compound & space group & functional & energy separation between the spin-up and spin-down conduction band minima [eV] \\
\hline
nickel fluorosilicate & R$\bar{3}$ & GW (G₀W₀@r2SCAN) & 1.28 \\